* L12 PdCu3, (111)-oriented surface, 6.4 Å film: WC work function 5.0 eV
* Mo2VS4Se2 (Cm), 2D sheet, 2 layers: PBE+D3(BJ) net magnetization 0.1 μ_B/atom
* Pt3NiSi4 (P21/m), (010)-oriented surface, 8.8 Å film: PBEsol DOS near E_F (about ±0.2 eV) 0.373 states/eV per atom
* CoAl3 (R-3m), (11-20)-oriented surface, 7.0 Å film: LDA net magnetization 0.2 μ_B/atom